Simulation summary

Be2Ge2PAs3 in C2 by PBE0 → calculated VBM–CBM gap 1.98 eV
InPd₂RhSc₄ in R-3m, Au incorporated on the Pd sublattice, substitution level 1/8 by PBEsol → substitution energy 0.11 eV
Rh₂Sc₃ in P-3m1, (0001)-oriented surface, 5.5 Å slab by LDA → density of electronic states g(E) within roughly 0.2 eV on either side of the Fermi level 0.689 states/eV per atom
La₃OZn in Imma, neutral La on the Zn site, pure-element reservoirs, 30-atom supercell by LDA (remark: doubtful: it includes the strain energy of another functional's geometry) → E_form 0.79 eV
Ba₂CuSr₂ in P4/mmm, neutral Cu vacancy, pure-element reservoirs, 30-atom supercell by r²SCAN+rVV10 → E_form -0.20 eV
Ca₄GeS₅, (100) film, about 9 Å thick, orientation given in the ordered crystal's axes, with cadmium in place of the outermost calcium by HSEsol → EA 3.52 eV
GaSnTi₄ in P-6m2 by rev-vdW-DF2 → density of electronic states g(E) within roughly 0.2 eV on either side of the Fermi level 1.042 states/eV per atom
Co3CuAl2 in P4mm, neutral Cu vacancy, 24-atom cell by HSE06 → density of electronic states g(E) within roughly 0.4 eV on either side of the Fermi level 0.295 states/eV per atom, spin polarisation in the vicinity of the Fermi level -18.39 %, total spin moment per cell 18.92 μ_B, maximum spin magnetic moment on a single atom 1.905 μ_B
CaP₄Pd₄Sr₃ in Pmm2 by r²SCAN → V/N 21.5 Å³/atom
CuFe₃Sc₂ in P6₃/mmc by r²SCAN → V/N 14.7 Å³/atom
LaRhCuZn in R3m, (11-20) surface, 8.5 Å film by MS-PBEl → density of electronic states g(E) within roughly 0.2 eV on either side of the Fermi level 0.586 states/eV per atom
Nb₃Pt₂Ti₄, (10-10) film, about 8 Å thick, orientation given in the ordered crystal's axes, with nickel in place of the outermost platinum by r²SCAN → workfunction 3.79 eV
Al₃InP₃Sb in Cm by r²SCAN → V/N 23.9 Å³/atom
Cs2NbCl4I2 in I4/mmm, neutral I vacancy, 36-atom cell by r²SCAN+SOC → density of electronic states g(E) within roughly 0.4 eV on either side of the Fermi level 0.788 states/eV per atom
ordered Sn₀.₄Si₀.₁Ge₀.₅ in Cm, neutral Sn vacancy (site 3 of 4), periodic cell with 30 atoms by MS1 → density of electronic states g(E) within roughly 0.4 eV on either side of the Fermi level 0.213 states/eV per atom
Sc2SeS in R3m, (11-20) surface, 9.1 Å film by HSE06 → calculated VBM–CBM gap 0.00 eV